Calculated properties

V₂FeTeS₅ (Cm) by vdW-DF → calculated band gap 0.00 eV
AsFI₂ (Cm) by r2SCAN+D3(BJ) → calculated band gap 2.63 eV
Ce₂GeBr₂ (P3̄m1) by HSE06+D3(BJ) (remark: doubtful) → calculated band gap 0.49 eV
L12 Cu₃Ag, at the lattice parameters of PdCu₃ by GGA-PBEsol → calculated band gap 0.00 eV
cubic K3ScF6 (Fm-3m) by DD-PBE0 → calculated band gap 11.85 eV
Zn₂PbSeTe₂ (P3m1) by DFT-LDA → calculated band gap 0.57 eV
CdBaO₂ (P4/nmm), at the lattice parameters of BaZnO₂ by GGA-PBEsol → calculated band gap 1.69 eV
NbAg5 (P4/mmm) by HSE → calculated band gap 0.00 eV